1. beta-Ga2O3, point defect Re_Ga, charge +2, spin 1, on the Ga site with 6 O at a mean 2.00 Å, about C1 symmetry, nucleus: Ga with 6 O at 1.90 to 2.12 Å, 3.13 Å from the atom with the most spin: PBEsol on HSE06 geometries quadrupole coupling eQVzz/h of ⁶⁹Ga 16.6 MHz, net spin on the atom (in its Voronoi cell) 0.018 electrons
2. GaN, O_N-Fe_Ga pair, charge 0, spin 2, about Cs symmetry, nucleus: Ga with 4 N at 1.90 to 1.96 Å, 3.28 Å from the atom with the most spin: r2SCAN on HSE06 geometries quadrupole coupling eQVzz/h of ⁶⁹Ga -14.6 MHz, net spin on the atom (in its Voronoi cell) 0.001 electrons